## Li2HfH4 in R-3m, No. 166
r²SCAN, from the Fermi surface results
mean plasma frequency: 3.76 eV